Calculated properties

We ran rev-vdW-DF2 on the band of the Si-O stretch of OH bonded to Si (mixed with the motion of the slab's own bonds; 5 modes per cell) at the reacting site after the step O-SiMe3* + Al2Me6 → O-Al2Me5* + SiMe4 (earlier: SiMe3(NMe2) binds at O-H and loses NMe2 as HNMe2) on α-cristobalite SiO2(101) slab bearing 4.9 single silanols (≡Si-OH) per square nanometer of surface (1.6 nm² supercell) (remark: not checked against measurements; the product may have lower forms) and found that its infrared intensity per cell for polarization perpendicular to the surface is 120 km/mol.